| crystal | case | method | remark | result |
|---|---|---|---|---|
| abstraction TiCl₄(g) + CH₃(g) → TiCl₃(g) + CH₃Cl(g) | - | r2SCAN-D4//ωB97X-D3(BJ) | the same calculation in ωB97M-V missed its lab check on activation energies; the saddle lies below the separated products | enthalpy of activation at 298 K (doublet pathway, from separated reactants) 26.9 kJ mol⁻¹ |
| addition channel of the gas-phase VOCl₃ + NH₃ reaction leading to V(NH₂)(OH)Cl₃ | - | PBE0-D3(BJ)//ωB97X-D3(BJ) | not checked against measurements | activation enthalpy at 298 K relative to the separated reactants on the singlet surface 156.3 kJ mol⁻¹ |
| gas-phase reaction Sc(nPr)3 → ScH(nPr)2 + propene | - | CCSD(T)//PBE0-D3(BJ) | not checked against measurements; the saddle lies below the separated products | one-step enthalpic barrier at 298 K 76.6 kJ mol⁻¹ |
| abstraction Zn(CH₃)₂(g) + OH(g) → Zn(CH₂)(CH₃)(g) + H₂O(g) | - | ωB97M-V//ωB97X-D3(BJ) | this method missed its lab check on activation energies | enthalpy of activation at 298 K (doublet pathway, from separated reactants) -17.5 kJ mol⁻¹ |
| gas-phase reaction ZnMe(NHEt) → ZnMe(NH2) + C2H4 | - | PBE0-D3(BJ) | not checked against measurements | one-step enthalpic barrier at 298 K 252.0 kJ mol⁻¹; single-step entropy of activation, ΔS‡, at 298 K and 1 bar -1 J/(mol K) |
| the gas-phase silylation RhH(CO)4 + SiH4 → Rh(SiH3)(CO)4 + H2 | - | PBE0-D3(BJ)//ωB97X-D3(BJ) | not checked against measurements | activation enthalpy at 298 K relative to the separated reactants on the singlet surface 196.9 kJ mol⁻¹ |
| gas-phase reaction Al(CH3CH(CH2)CH3)2(Me-amd) → Al(CH3NC(CH2)NCH3)(CH3CH(CH2)CH3) + CH3CH(CH3)CH3 | Me-amd: N,N'-dimethylacetamidinate | PBE0-D3(BJ) | the same calculation in ωB97M-V missed its lab check on main-group barriers | enthalpy barrier at 298 K for one step 234.3 kJ mol⁻¹; single-step activation entropy at 298 K and 1 bar -43 J/(mol K) |
| gas-phase protolysis Co(acac)2 + HCl → Co(acac)Cl + Hacac | Hacac: acetylacetone (enol), acac: acetylacetonate | ωB97M-V//ωB97X-D3(BJ) | this method missed its lab check on activation energies; the saddle lies below the separated products | enthalpy of activation at 298 K relative to the separated reactants on the quartet path 4.6 kJ mol⁻¹ |
| gas-phase reaction LaCp3 + HF → LaCp2F + CpH | - | CCSD(T)//PBE0-D3(BJ) | not checked against measurements; the saddle lies below the separated products; the reactants first form a complex; the barrier from the reactants' complex may be much higher | apparent enthalpy barrier of the single step at 298 K, relative to infinitely separated reactants -9.1 kJ mol⁻¹ |
| gas-phase reaction ZnCl(OEt) → ZnHCl + MeCHO | - | ωB97M(2)//PBE0-D3(BJ) | not checked against measurements | one-step enthalpic barrier at 298 K 144.7 kJ mol⁻¹ |
| the gas-phase reaction SiF(CH3)3 → Si(CH2)(CH3)2 + HF | - | optB88-vdW//PBE0-D3(BJ) | the same calculation in ωB97M-V missed its lab check on main-group barriers; the saddle lies below the separated products | enthalpy barrier at 298 K for one step 318.9 kJ mol⁻¹ |
| gas-phase reaction Rh(iPr-amd)(CO)2 + NH3 → Rh(NH2)(CO)2 + HiPr-amd | iPr-amd: N,N'-diisopropylacetamidinato | r2SCAN-D4//PBE0-D3(BJ) | not checked against measurements; the saddle lies below the separated products; the barrier from the reactants' complex may be much higher | apparent enthalpy barrier of the single step at 298 K, relative to infinitely separated reactants -1.0 kJ mol⁻¹ |
| abstraction ZrF₄(g) + CH₃(g) → ZrF₃(g) + CH₃F(g) | - | CCSD(T)//ωB97X-D3(BJ) | the same calculation in ωB97M-V missed its lab check on activation energies; its basis overbinds saddles with such heavy atoms, so the barrier is probably too low | enthalpy of activation at 298 K (doublet pathway, from separated reactants) 217.0 kJ mol⁻¹ |
| gas-phase reaction CoHCl → Co + HCl | - | PBE0-D3(BJ) | not checked against measurements | one-step enthalpic barrier at 298 K 202.2 kJ mol⁻¹; single-step entropy of activation, ΔS‡, at 298 K and 1 bar 11 J/(mol K) |
| the gas-phase insertion WF6 + SiF2 → W(SiF3)F5 | - | CCSD(T)//ωB97X-D3(BJ) (ωB97X-V for some structures) | the same calculation in ωB97M-V missed its lab check on activation energies; its basis overbinds saddles with such heavy atoms, so the barrier is probably too low | activation enthalpy at 298 K relative to the separated reactants on the singlet surface 57.6 kJ mol⁻¹ |
| reaction BCl₃(g) + SiH₂Cl₂(g) → BCl₂SiHCl₂(g) + HCl(g) | - | PW6B95-D3(BJ)//ωB97X-D3(BJ) | not checked against measurements | activation enthalpy at 298 K relative to the separated reactants on the singlet surface 178.3 kJ mol⁻¹ |